First-principles data

compound; space group; system; method; remark; work function φ [eV]; measured
orthorhombic Au2PbP2(110); Cmcm; film thickness 12.7 Å; r²SCAN; -; 4.59; -
tetragonal ZrCuSiAs(100); P4/nmm; film thickness 5.5 Å; PBEsol; -; 4.64; -
NiAs-type CrSb(11-20); -; film thickness 8.0 Å; PBEsol; -; 4.65; -
tetragonal FeO(101); P4_2/mmc; film thickness 7.4 Å; r²SCAN; "not the ground state; doubtful"; 4.38; FeO (NaCl type, Fm-3m): work function 3.85 eV
trigonal ZrTe2; P-3m1; nanosheet, 2-layer-thick film; optB88-vdW; -; 5.11; -
RuCuAl4; R-3m; (11-20) surface, 8.2 Å film; PBE; -; 4.41; -
monoclinic ordered PtGe0.5Si0.5(010); P2_1/m; film thickness 3.6 Å; PBEsol; -; 4.84; -
orthorhombic CoPtAl2(010); Pmc2_1; film thickness 20.6 Å; PBEsol; -; 4.88; -
orthorhombic Fe2Ni(010); Immm; film thickness 8.4 Å; r²SCAN; -; 4.33; -
PdNiGe2; Pmn21; (100) surface, 7.0 Å film; PBEsol; -; 4.61; -
body-centered cubic Nb(111); -; film thickness 17.9 Å; PBE; -; 4.01; work function 4.36 eV (bcc, single crystal, (111) face)
1T'-TaTe2(010); -; film thickness 3.6 Å; PBE; doubtful; 4.61; -
Heusler Co2MnGa; Fm-3m; (110) surface, 6.0 Å film; PBEsol; -; 4.74; -
hexagonal RhCo(11-20); P-6m2; film thickness 8.0 Å; RPBE; -; 4.23; -
BC17; -; nanosheet; HSE06; -; 5.32; -
trigonal Ti2NbAl3(10-10); P-3m1; film thickness 7.8 Å; PBE; -; 4.00; -